compound  system  theory  remark  stable charge with the Fermi level at the VBM of Al0.25Ga0.75N [e]  stable charge with the Fermi level at the CBM of Al0.25Ga0.75N [e]
an N vacancy with added H near the interface of Si3N4 on the polar faces of Al0.25Ga0.75N  1.2 Å into the amorphous Si3N4 from interface 1, the metal face, (0001), of Al0.25Ga0.75N against Si3N4  TASK  one site in one model; shallow levels aren't counted; the passivant doesn't stay bonded at the defect; its depth differs with its charge  4  0.00
Ga replacing Si near the interface of SiO2 on the polar Al0.25Ga0.75N surfaces  depth 1.2 Å in a-SiO2 from interface 2 with the N face (000-1) of Al0.25Ga0.75N, site with 1 N and 3 O neighbours  HISS  one site in one model; shallow levels aren't counted; includes a wider rearrangement of the stack  1  -1